Computed values

Compound	Case	Theory	Mean distance from Na to 3 O neighbours (for the defect's Na) [Å]
ZnO	Na_Zn–Va_O pair, Cs-symmetric defect, net charge -1	RPBE at r²SCAN's lattice	2.160